With r2SCAN's bands fitted to HSE06's (with spin-orbit coupling), we obtain for hexagonal NbNaSe2 (#194) a HSE06+SOC band gap of the bands used of 0.99 eV.

With r2SCAN's bands fitted to HSE06's (with spin-orbit coupling), we obtain for pyrite-type MgSe2 (Pa-3) a HSE06+SOC band gap of the bands used of 2.64 eV.

Calculations on rhombohedral Mg4GeSi (#166) (temperature: 300, bands: hse06, carriers: electrons, doping: 19) with r2SCAN's bands fitted to HSE06's (with spin-orbit coupling) yield a HSE06+SOC band gap of the bands used of 0.48 eV.

With r2SCAN's bands fitted to HSE06's (with spin-orbit coupling), we obtain for monoclinic Sc4SeS5 (#12) a HSE06+SOC band gap of the bands used of 0.96 eV.

With r2SCAN's bands fitted to HSE06's (with spin-orbit coupling), we obtain for cubic RuSe2 (#205) a HSE06+SOC band gap of the bands used of 1.24 eV.

Calculations on monoclinic HfMgLi2S4 (#12) (temperature: 600, bands: hse06, carriers: electrons, doping: 19) with r2SCAN's bands fitted to HSE06's (with spin-orbit coupling) yield a HSE06+SOC band gap of the bands used of 2.16 eV.

With r2SCAN's bands fitted to HSE06's (with spin-orbit coupling), we obtain for monoclinic In2Ag2Te3Se (#5) a HSE06+SOC band gap of the bands used of 0.79 eV.

Calculations on orthorhombic SnCaBa (#62) with r2SCAN's bands fitted to HSE06's (with spin-orbit coupling) yield a HSE06+SOC band gap of the bands used of 0.57 eV.

Calculations on La(CN2)Br (P21/m) with r2SCAN's bands fitted to HSE06's (with spin-orbit coupling) yield a HSE06+SOC band gap of the bands used of 4.51 eV.

Calculations on orthorhombic Be2MgTe3 (#36) (temperature: 900, bands: hse06, carriers: electrons, doping: 19) with r2SCAN's bands fitted to HSE06's (with spin-orbit coupling) yield a HSE06+SOC band gap of the bands used of 2.85 eV.

Calculations on CuZn2GaS4 (I-42m) with r2SCAN's bands fitted to HSE06's (with spin-orbit coupling) yield a HSE06+SOC band gap of the bands used of 2.63 eV.

With r2SCAN's bands fitted to HSE06's (with spin-orbit coupling), we obtain for orthorhombic In2MgGeN4 (#31) (temperature: 300, bands: hse06, carriers: holes, doping: 19) a HSE06+SOC band gap of the bands used of 2.22 eV.